[DFT-HSE06] Ga15PbSb15Sn in #160: theoretical bandgap energy = 0.57 eV
[DFT-r2SCAN] AlB4Re2Ti3 (10-14) surface in #194: surface energy per unit area = 2.73 J/m2
[derived from HSE06, and from the study of self-trapping (r²SCAN, with the carrier's self-interaction removed), with any spin-orbit correction] Cl5CuNa4 in #12: theoretical energy gap, corrected for any spin-orbit coupling, minus the depth of the self-trapped hole (STH) state measured from the VBM = 2.81 eV
[DFT-r2SCAN] Hg2Ti (107) surface in #139: surface energy per unit area = 0.92 J/m2
[RPBE] Ga2Mn5N (010) surface in #65, slab: large: RPBE adsorption energy of H = -0.16 eV, RPBE adsorption energy of N = 1.48 eV, difference in energy of adsorption (H minus N) at the GGA-RPBE level = -1.64 eV
[DFT-r2SCAN] As6Pd2Rh in #14: ρ = 7.69 g/cm3, E_compound − E_competing phases = 14 meV per atom, cohesive energy per atom = 3.83 eV/atom, density of states at the Fermi level = 0.17 per eV per atom
[DFT-r2SCAN] monoclinic Li2O3Sn in #15: cell volume per atom = 9.9 Å^3/atom
[r²SCAN+U+rVV10] MgNi4O8 in R-3m: K_0 = 122 GPa